1. ordered Ga0.5Al0.5P in P-4m2: r2SCAN electron effective mass 0.45 electron masses